Calculated properties

We ran r2SCAN-D4/SMD//B3LYP-D4 on the aqueous-phase peracetic acid oxidation of the Ge-Sn bond in a GeH3-SnH3 cluster representing GeSn (one-step oxidation pathway at c_etchant = 1 M, model with 3 additional explicit H₂O) (remark: this method missed its lab check) and found that its ΔGRC relative to isolated reactants (T = 25 °C) is 24.2 kJ/mol, its ΔG‡ relative to separated reactants (Ge-O and Sn-O forming, Ge-Sn and O-O breaking, 25 °C) is 80.6 kJ/mol and its product-complex free energy at 25 °C, referenced to the free reactants is -333.4 kJ/mol.

We ran ωB97M-V//ωB97X-D3(BJ) on the unimolecular gas-phase decomposition of PO(OH)2 to PO(OH) + OH (remark: not checked against measurements) and found that its bond cleavage energy at 0 K is 2.25 eV.

When gaseous Au(N2) (name: (dinitrogen)gold) is calculated with ωB97X-D3(BJ), the zero-point vibrational energy is 0.161 eV.

When the aqueous oxidation of the Si-Ge bond of SiH2(OH)-GeH3 (a cluster model of SiGe) by HO2⁻ (3 further explicit waters, etchant at 1 mol/L, multistep oxidation) is calculated with ωB97M-V/C-PCM//B3LYP-D4 (remark: this method missed its lab check), the ΔGRC relative to isolated reactants (T = 25 °C) is -16.8 kJ/mol, the G_rel of the 1st TS (forming Si–O bond, 25 °C, zero at separated reactants) is 14.3 kJ/mol, the G(adduct intermediate) − G(separated reactants) at 25 °C is -11.4 kJ/mol, the Gibbs free energy of TS2 (Ge–O bond formation, Si–Ge and O–O bond cleavage, H transfer) relative to the separated reactants at 25 °C is 3.6 kJ/mol and the product-complex free energy at 25 °C, referenced to the free reactants is -459.6 kJ/mol.

When a Ga atom (bonded to 4 O; 3.01 Å from the defect) at interstitial H (charge -1; as H on metal; nearest metals Zn at 1.7 Å, Zn at 1.8 Å, Ga at 3.0 Å, Ga at 3.0 Å and Zn at 3.2 Å) in amorphous InGaZnO4 is calculated with r2SCAN (remark: not checked against measurements; a learned potential made the glass; usually not the lowest form at this charge; without the cell's charged background, about 0.2 eV higher per unit of positive charge; with the core hole its sign may differ), the initial-state Ga 1s binding energy relative to the average for gallium in the defect-free film is 0.28 eV and the initial-state Ga 1s core-level shift (CLS) from the same atom's binding energy in the pristine structure is 0.00 eV.

We ran r2SCAN+rVV10 on the reaction O-H* + SiMe3(NC4H8) → O-SiMe3* + pyrrolidine (first ligand exchange) on amorphous SiO2 surface bearing 4.1 OH groups per nm² (1.45 nm² slab cell) (remark: this method missed its lab check on barriers; a barrierless path may exist; one patch of a glass that a learned potential made; the saddle covers only part of the step) and found that its ΔE‡ (from an intermediate) is 0.48 eV, its ΔETS with reactants at infinite separation as reference is -0.76 eV, its reverse barrier from the adsorbed products is 1.12 eV and its effective energy barrier including the desorption step (largest climb from any state to any later state) is 0.92 eV.

When the gas-phase dissociation n-C3F7I⁻ → CF2ICF2⁻ (as loosely held pieces) + CF3 (parent molecule: heptafluoro-1-iodopropane) is calculated with ωB97M-V//ωB97X-D3(BJ) (remark: not checked against measurements), the fragmentation energy at 0 K is 2.21 eV.

When an ordered monolayer of the phosphonic acid C12H24F3O3P (R-PO(OH)2 → RPO3H* + ½ H2, R = 12,12,12-trifluorododecyl) on bare (110)-oriented molybdenum surface (molecules packed at 4.09 per nm², 2 to a cell) is calculated with rev-vdW-DF2 (remark: this kind of calculation missed its lab check), the molecular layer thickness, taken as the vertical distance from the uncoated surface's top atom to the layer's top atom, H not counted is 15.1 Å.